With DFT-r2SCAN, we obtain for monoclinic Ir1 Mg2 Zn2 (C2/c) a formation energy per atom of -0.3 eV/atom. Calculations on Ta4WCr (P4/mmm) with DFT-r2SCAN yield a lattice constant a of 3.190 Å, a lattice parameter c of 9.763 Å, a D$_{calc}$ of 16.04 g/cm³, an average nearest-neighbor distance ⟨d$_{NN}$⟩ of 2.733 Å and a minimum nearest-neighbour distance of 2.701 Å. With DFT-r2SCAN, we obtain for rhombohedral Al2 Cu2 Ti1 (R$\bar{3}$m) (remark: doubtful: it includes the strain energy of another functional's geometry) an E$_{mix}$ (ref. TiCu$_4$ and TiAl$_4$, both I4/m) of -35.84 meV/atom. Calculations on nickel incorporated on the gold sublattice (next to 6 Sb) in cubic Au4 Ge1 Sb3 (Pm$\bar{3}$m) (1-in-16 replacement) with r2SCAN+rVV10 (remark: doubtful) yield a substitution energy of -0.2 eV.